DFT results

short-circuited NiAl(001)/Zn₀.₆₇Mg₀.₃₃O(0001)/NiAl(001) capacitor with a wurtzite film and Al-terminated electrodes, 8 cation planes thick, ordered alloy with zigzag chains of the rarer cation, CsCl-type NiAl strained to fit the film, single domain | r²SCAN+rVV10 (remark: not checked against measurements) | lower principal strain of the electrode to fit the film (positive if tensile): -1.9 % | higher principal strain of the electrode to fit the film (positive if tensile): 2.0 %
a shorted capacitor of wurtzite Ga0.67Sc0.33N (0001) between Pd(111) electrodes, 8 cation planes thick, ordered alloy with zigzag chains of the rarer cation, fcc Pd strained to fit the film, abrupt single-domain model | r²SCAN+rVV10 (remark: not checked against measurements) | lower principal strain of the electrode to fit the film (positive if tensile): 3.8 % | higher principal strain of the electrode to fit the film (positive if tensile): 3.8 %